Calculated properties

When the (11$\bar{2}$0) surface plane of Sn$_{2}$Ge$_{3}$SeTe$_{4}$ [R3m] (film 8.5 angstroms in thickness) is calculated with DFT-PBEsol, the EA is 4.1 eV.